Computed values

Formula	Space group	System	Theory	Remark	Result
a Si dangling bond (backed by two Ge and one O) near the interface of HfO2/SiO2 on Si0.75Ge0.25(001) strained to Si	-	0.4 Å into the Si0.75Ge0.25 from interface 4, the lower (001) face of Si0.75Ge0.25 against SiO2, total charge 0, reaction: Si-H + H′2 → Si-H′ + HH′	r²SCAN	one path at one site in one model; the reactants have a lower arrangement; the same calculation in HSE06 missed its lab check	E(initial) w.r.t. isolated passivated site (q = 0) + gas-phase H$_2$ 0.51 eV
gas-phase formation of MoClI3 and AlCl2I from MoI4 and AlCl3 via ligand exchange	-	-	PBE0-D3(BJ)//ωB97X-D3(BJ)	not checked against measurements	Δ$_r$H(298 K) 19.0 kJ mol⁻¹
gaseous RhH(CO)	-	name: carbonylhydridorhodium	ωB97M-V//ωB97X-D3(BJ)	-	change in cation energy upon geometry optimization from the neutral structure -0.16 eV; E(anion, optimized) − E(anion, neutral geometry) -0.75 eV
monoclinic (P21/c) ZrO2 with Y on 6.25% of the cation sites and Ta on 6.25% of the cation sites	-	stress-free, one quasi-random Zr28Y2Ta2O64 cell	PBEsol	-	average clamped static dielectric constant 21.0; lowest eigenvalue of the clamped static dielectric tensor 17.0; middle principal static relative permittivity at fixed strain 22.0; maximum principal static dielectric constant, strain-clamped 23.9
Si(100)(2×1) with H–Si–Si–H dimers after taking up 2.5 × 10¹⁴ HCl/cm²	-	recoil ejection of H from the surface, 4.171 eV H recoil perpendicular to and away from the surface, site 0.32 Å below the outermost atom, 1 H–Si surface bond, cell area 1.18 nm², 0 K, one run	r2SCAN molecular dynamics	-	ΔE$_{pot}$(t = 1.96 fs) 0.73 eV; ΔE$_{pot}$(t = 4.27 fs) 2.05 eV; ΔE$_{pot}$(t = 7.42 fs) 3.06 eV; ΔE$_{pot}$(t = 11.76 fs) 3.47 eV; ΔE$_{pot}$(t = 19.39 fs) 3.69 eV
Mg at the Σ5 (210)[001] symmetric tilt grain boundary of Cu (fcc)	-	sitting substitutionally on Cu positions, solute excess counted as 3.5 solute atoms per nm²	r2SCAN + Landauer transport	this method missed its lab check on pure metals' clean boundaries; may not be converged	change in specific resistance relative to the clean grain boundary 0.043 fΩ m²; ASR (area-specific resistance) 0.184 fΩ m²; mean electron reflectivity 17.5 %; G/A (Landauer) 0.9543 ×10¹⁵ S/m²
NbNi$_3$	Pmmn, orthorhombic	crystal structure from r2SCAN, cell edges a, c, b in order of increasing length	r2SCAN+SOC + Boltzmann transport with a constant mean free path	the same calculation in r2SCAN missed its lab check; a component's sign depends on the scattering that is assumed; so anisotropic that a polycrystal's value can lie far from the mean	295 K ordinary Hall coeff. (low field, B along a, − for electrons, + for holes) 2.20 ×10⁻¹⁰ m³/C; normal Hall coefficient at 295 K (low field along b, negative for n-type conduction) 3.72 ×10⁻¹⁰ m³/C; R$_H$ (ordinary, B → 0, B ∥ c, T = 295 K, negative if electron-like) -0.170 ×10⁻¹⁰ m³/C; low-field ordinary Hall constant at 295 K, averaged over field directions (positive if hole-like) 1.92 ×10⁻¹⁰ m³/C
ZrO$_2$ with the monoclinic P21/c structure and 6.25% cationic substitution by Te	-	zero pressure, one Zr$_{30}$Te$_2$O$_{64}$ SQS	r²SCAN	-	average clamped static dielectric constant 21.0; lowest eigenvalue of the clamped static dielectric tensor 17.7; middle principal static relative permittivity at fixed strain 22.3; maximum principal static dielectric constant, strain-clamped 22.9
NH$_2$/NH-terminated β-Si$_3$N$_4$(0001) (6.0 NH$_2$/nm², 6.0 NH/nm²)	-	etch step (*N)2(*NH)Ti(NH2) + HF(g) + H2O(g) → (*N)2(*NH)TiF + H2O(g) + NH3(g) (HF replacing NH2, with H2O as the proton's relay; Ti in place of the reacting Si atom), 1.50 nm² supercell	transition-state theory on HSE06-D3(BJ)//r2SCAN+rVV10 with a CCSD(T) cluster correction	r2SCAN+rVV10 missed its lab check on barriers	log10 k (k in s⁻¹, reaction from the adsorbed state, 25 °C) 10.9; log10 k (k in s⁻¹, reaction from the adsorbed state, 250 °C) 11.6; log10 k (k in s⁻¹, reaction from the adsorbed state, 600 °C) 12.0
C atom migration along the coincidence-matched Rh(111)/TiN(111) heterointerface with N-terminated TiN	-	16:13 supercell match, relative rotation 13.9°, with the strain (-0.4% and -0.4%) applied to TiN	RPBE	the same calculation in r2SCAN missed its lab check; an idealized interface	sum of migration energy along [-101] and any defect formation energy 1.13 eV; sum of migration energy along [1-21] and any defect formation energy 1.13 eV; minimum activation energy over directions, referenced to bulk diffusion -0.41 eV; effective boundary activation energy with segregation, Q$_{gb}$ + E$_{seg}$, minus the bulk activation energy (lowest-Q direction) -0.58 eV
gas-phase reaction Rh(iPr-amd)(chd) + NH3 → Rh(NH2)(chd) + HiPr-amd	-	chd: 1,3-cyclohexadiene, iPr-amd: N,N'-diisopropylacetamidinato	transition-state theory on PBE0-D3(BJ)	not checked against measurements; the saddle lies below the separated products; the barrier from the reactants' complex may be much higher	log10 k$_{eff}$ (s⁻¹) per molecule at 100 Pa co-reactant pressure and 200 °C -2.4; log10 k$_{eff}$ (s⁻¹) per molecule at 100 Pa co-reactant pressure and 300 °C -0.3; log10 k$_{eff}$ (s⁻¹) per molecule at 100 Pa co-reactant pressure and 400 °C 1.1
gas-phase reaction AlI3 + H2S → AlI2(SH) + HI	-	-	ωB97M(2)//PBE0-D3(BJ)	not checked against measurements; the saddle lies below the separated products; the barrier from the reactants' complex may be much higher	H$_{TS}$ − ΣH(separated reactants) at 298 K, one step 22.7 kJ mol⁻¹
the aqueous oxidation of the Si-H bond of Si(OSiH3)3-H (a cluster model of silicon's native oxide) by peracetic acid with HF	-	3 further explicit waters, etchant at 1 mol/L, its parts already together, multistep oxidation	ωB97M-V/SMD//B3LYP-D4	this method missed its lab check	Gibbs free energy of the reactant complex relative to the separated reactants at 25 °C 32.5 kJ mol⁻¹; free energy ΔG of the reaction intermediate referenced to infinitely separated reactants (adduct, 25 °C) 76.7 kJ mol⁻¹; Gibbs energy of the second transition state relative to the separated reactants (H-O forms, Si-H breaks, O-O breaks and 2 H transfers, 25 °C) 114.9 kJ/mol; G(product complex) − G(separated reactants) at 25 °C -425.7 kJ mol⁻¹
Hf$_{0.25}$Zr$_{0.75}$O$_2$:Sr (Pca2₁, 3.12% cation-site substitution, 1.56% of O sites vacant for charge balance)	-	mechanically free, single Zr$_{24}$Hf$_7$SrO$_{63}$ SQS, monodomain, long axis as 1, polarization as 3, sign of P taken from the fluorite reference	r2SCAN+rVV10	not checked against measurements	e33 -1.56 C/m2; e31 -1.48 C/m2; e32 -1.86 C/m2; e15 -0.24 C/m2; e24 0.63 C/m2
cluster of 3 W atoms on a MoSe$_2$ monolayer	-	minimum-energy piled-up or vertical arrangement	r2SCAN+rVV10	-	d$_{min}$(W-W) in the cluster 2.20 angstrom; min. distance to a surface selenium atom 2.47 angstrom; total Bader charge of the cluster 0.87 e; net Hirshfeld spin moment of the cluster 1.1 μ_B; adhesion energy relative to the free cluster frozen in its supported geometry (positive = bound) 3.18 eV
gas-phase proton-transfer reaction AlCl3 + HI → AlCl2I + HCl	-	-	ωB97M-V//ωB97X-D3(BJ)	-	Eckart tunnelling factor κ at 100 °C for the highest TS 1; Eckart tunnelling factor κ at 200 °C for the highest TS 1; Eckart tunnelling factor κ at 300 °C for the highest TS 1; Eckart tunnelling factor κ at 400 °C for the highest TS 1
removal of one fluorine atom from an isolated CH$_2$FI molecule to leave CH$_2$I	-	-	r2SCAN-D4//ωB97X-D3(BJ)	not checked against measurements	dissociation energy at 0 K 4.47 eV
gaseous MnCl(CO)3⁺	-	cation of: tricarbonylchloromanganese	ωB97M-V//ωB97X-D3(BJ)	-	ground-state multiplicity 6
gaseous GaCl3(SMe2)⁺	-	doublet, in loosely held pieces, cation of: trichloro(dimethyl sulfide)gallium	ωB97X-D3(BJ)	-	minimum Ga-Cl distance 2.074 angstrom; R_Ga–S 3.880 angstrom
[Fe(NH$_3$)(OH)(H$_2$O)$_3$]⁺(aq)	-	trigonal bipyramidal, quintet	B3LYP-D4/C-PCM with no outer waters	-	Fe–N(ammine) bond distance 2.142 angstrom; length of the Fe–O(H) bond 1.914 angstrom; length of the shortest Fe–OH₂ bond 2.134 angstrom; longest Fe–O(H2O) bond 2.235 angstrom
antimony on the nitrogen site in freestanding monolayer h-BN	-	-	rev-vdW-DF2	depends on the cell's size; not checked against measurements	formation energy when neutral (from solid Sb and N2 gas) 6.20 eV
ZrO$_2$ with the monoclinic P21/c structure and 3.12% cationic substitution by Te	-	zero pressure, one Zr$_{31}$TeO$_{64}$ SQS	HSE06 on r2SCAN+rVV10 geometries	not checked against measurements	highest occupied state relative to that of the ferroelectric Pca2_1 phase (anion alignment) -0.07 eV; E$_{CBM}$ − E$_{CBM}$(polar Pca21 phase), aligned at the anions -0.26 eV
Rb$_3$Cu$_8$Se$_6$	C2/m, monoclinic	r2SCAN-relaxed structure, b < c < a	PBEsol + Boltzmann transport with a constant relaxation time	the same calculation in r2SCAN missed its lab check on Hall coefficients for a constant mean free path; so anisotropic that a polycrystal's value can lie far from the mean	low-field ordinary Hall constant at 295 K, averaged over field directions (positive if hole-like) 5.50 ×10⁻¹⁰ m³/C
bare cobalt(0001)	-	reaction [C5H7O2]* + MoO2Cl2 → Cl* + [C5H7O2]MoO2Cl* at a full inhibitor layer of acetylacetone (enol) (bound by Hacac → C5H7O2* + ½ H2; 2.7 per nm²), 1.47 nm² surface unit cell	r2SCAN+rVV10	not checked against measurements; a structure isn't fully relaxed; from a constrained structure, not a true saddle	ΔE$_{TS}$ (vs. separated reactants) -0.02 eV
reaction Ir(Me-amd)* + H* → Ir* + HMe-amd* on Si-terminated IrSi(011) (axes b < a < c)	-	HMe-amd: N,N'-dimethylacetamidine, Me-amd: N,N'-dimethylacetamidinate	rev-vdW-DF2	this method missed its lab check; the saddle is only one stage's, and another may be higher; a lower minimum lies just before the saddle; DFT didn't follow the whole path	E$_{TS}$ − E$_{IS}$, with the reactants adsorbed separately as the initial state 1.06 eV
thermally activated (plasma-free) ALD of NiSi on NiSi(111) exposing both Ni and Si, half-cycles in the order Ni(CH$_2$CHCH$_2$)$_2$, SiH$_3$CH$_3$	-	doses: 10 Pa for 2 s then 100 Pa for 10 s, with 5 s purges	a mean-field microkinetic model on rev-vdW-DF2 (worse than guessing on published processes)	this model missed its lab check; growth from the precursor alone may be false; the model has no sink for the precursor's carbon, so any that stays limits growth; no growth of NiSi, with solid C favoured; that may be false, as this functional puts deposition too far uphill	net Ni loading per cycle at T = 100 °C 0.00 atoms/nm²; net Si loading per cycle at T = 100 °C 0.00 atoms/nm²
otherwise H-covered GaN(0001), with one Al atom in the nearest like top site that isn't bonded to the site	-	reaction NH2* + H* → NH3(g) (recombinative desorption) at two neighbouring top atoms (Ga-NH2 and Ga-H), H on three top atoms in four, 1.05 nm² cell	HSE06-D3(BJ)//r2SCAN+rVV10	r2SCAN+rVV10 missed its lab check on barriers; the surface rearranged as it relaxed	activation barrier from the start of the path 1.76 eV; energy barrier of the reverse surface reaction, from adsorbed products 0.56 eV; effective energy barrier including the desorption step (largest climb from any state to any later state) 3.05 eV
amorphous HfO$_2$ surface with an OH density of 6.7 nm⁻²	-	reaction O-H* + MoO2Cl2 → O-MoO2Cl* + HCl, 1.19 nm² surface unit cell	r2SCAN+rVV10	one patch of a glass that a learned potential made	length of the Mo-O bond created by the reaction, measured in the product 1.80 angstrom
surface reaction MoO$_2$(NH$_3$)Cl$_2$(ads) → MoO$_2$Cl$_2$(ads) + NH$_3$(ads) on Mo/N-terminated β-Mo$_2$N(001)	-	-	harmonic transition-state theory on rev-vdW-DF2	this method missed its lab check on barriers; the program warned about an electronic state; a lower minimum than the products' lies just after the saddle	log₁₀(k_−1/s⁻¹), reverse step, per site with θ = 1 for each reacting adsorbate, T = 300 °C 4.5
low-density amorphous InGaZnO$_4$ (5.53 g/cm³)	-	O atom (of a hydroxyl; neighbours Zn at 2.05 Å (which has 4 O), In at 2.12 Å (5 O); H at 0.967 Å; 0.97 Å from the defect) at interstitial H (charge +1; as a hydroxyl; nearest metals In at 2.5 Å, Zn at 2.6 Å, Zn at 2.8 Å, Ga at 2.9 Å and Zn at 3.2 Å)	HSE06 ΔSCF on r2SCAN geometries	a learned potential made the glass; without the cell's charged background, about 0.2 eV higher per unit of positive charge	O 1s core-level binding energy shift relative to the O average in the defect-free film 1.39 eV
B_Al–O_N complex at the 180° domain wall lying in the (10-10) plane of wurtzite AlN	-	zigzag inversion domain boundary (IDB*), charge state q = +1, defect at fractional coordinates (0.333, 0.667, 0) and (-0.333, 0.333, 0) of the non-polar parent cell, one defect per 93 Å² of wall, planar wall motion	PBEsol on r2SCAN+rVV10 geometries	not checked against measurements; uncorrected for its images' field, which can attract the wall	maximum cumulative energy rise as the domain wall passes the defect, easier direction 3.357 eV; largest overall uphill energy for the domain wall to get past the defect, harder of the two directions 3.476 eV
α-quartz silicon(IV) oxide	-	P substitutional on Si complexed with an As substitutional on Si, charge -1, spin 1/2, about C1 symmetry, nucleus: As with 3 O at 1.82 to 2.07 Å, part of the defect and with the most spin	DD-PBE0 on HSE06 geometries	this charge is never the stable one	quadrupole coupling constant e²qQ/h of ⁷⁵As -267 MHz; Voronoi atomic spin population ρ 0.700 electrons